First-principles data

Formula & Symmetry & Functional & Result \\
\hline
YSrRbCl6 & P-31c, No. 163 & r2SCAN+rVV10 & electron density-of-states effective mass 10 m_e; effective DOS N_c (T = 300 K) 8.2e+20 cm⁻³; E_CB2 − E_CB1 0.00 eV; effective mass of holes 9.5 m_e; valence-band density-of-states effective mass 18 m_e; effective density of states in the valence band at 300 K 1.9e+21 cm⁻³ \\
LiFeF3 & P21/m & r2SCAN+U & electron density-of-states effective mass 0.90 m_e; effective DOS N_c (T = 300 K) 2.1e+19 cm⁻³; spacing of the two lowest conduction bands in the spin channel of the CBM 0.48 eV; effective mass of holes 19 m_e; valence-band density-of-states effective mass 20 m_e; effective density of states in the valence band at 300 K 2.3e+21 cm⁻³ \\
C16H38N4O4 & P-1, No. 2 & r2SCAN+rVV10 & electron density-of-states effective mass 4.3 m_e; effective DOS N_c (T = 300 K) 2.2e+20 cm⁻³; E_CB2 − E_CB1 0.16 eV; effective mass of holes 43 m_e; valence-band density-of-states effective mass 18 m_e; effective density of states in the valence band at 300 K 1.9e+21 cm⁻³ \\
SnRb2IBr5 & I4mm, No. 107 & r2SCAN+rVV10 & electron density-of-states effective mass 0.31 m_e; effective DOS N_c (T = 300 K) 4.4e+18 cm⁻³; E_CB2 − E_CB1 3.64 eV; effective mass of holes 1.3 m_e; valence-band density-of-states effective mass 3.2 m_e; effective density of states in the valence band at 300 K 1.4e+20 cm⁻³ \\